First-principles data

compound  case  theory  remark  Zn 1s binding energy shift without final-state effects, relative to the Zn average in the defect-free film [eV]  Zn 1s binding energy shift in the initial-state approximation, relative to the same atom without the defect [eV]
amorphous InGaZnO4 with a low mass density of 5.53 g cm⁻³  Zn atom (bonded to 4 O; 2.39 Å from the defect) at interstitial H (charge -1; as a hydroxyl; nearest metals Zn at 2.4 Å, Zn at 2.6 Å, In at 2.8 Å, Zn at 3.2 Å and In at 3.3 Å)  r2SCAN  not checked against measurements; a learned potential made the glass; metals trap two of the electrons, and in HSE06 such forms are almost never as stable as charge +1; without the cell's charged background, about 0.2 eV higher per unit of positive charge; with the core hole its sign may differ  0.01  0.14
non-crystalline In–Ga–Zn oxide with [In]:[Ga]:[Zn] = 1:3:2  Zn atom (bonded to 4 O and 1 H; to 4 O without the defect; 1.82 Å from the defect) at an O vacancy holding two H (charge +2; as one H on metal and a hydroxyl; the missing O was bonded to 2 Ga and 1 Zn; nearest metals Ga at 1.7 Å, Zn at 1.9 Å, Ga at 2.5 Å, Ga at 3.1 Å and In at 3.5 Å)  r2SCAN  not checked against measurements; a learned potential made the glass; without the cell's charged background, about 0.2 eV higher per unit of positive charge; with the core hole its sign may differ  0.21  0.15